HgZnSeTe in R3m, (10$\bar{1}$0) in-plane biaxial strain of -3% / DFT (LDA) / lowest optical phonon at the zone centre (negative if imaginary) 17.21 cm⁻¹
RuNiAl2 in Cmmm, +3% uniaxial strain along [100] / DFT-PBE / density of states within about 0.2 eV of the Fermi level 0.252 states/eV per atom
NaMnO$_{2}$ (sodium manganese(III) oxide) in P$\bar{1}$, under 4.5 GPa / RPBE / net moment 0.0 μB/atom
rutile ZnF2 in P42/mnm / DFT (LDA) (remark: without LO-TO splitting) / top optical phonon 546 cm-1; vs lab value: highest zone-centre phonon = 522 cm⁻¹ (rutile, single crystal, B2g mode)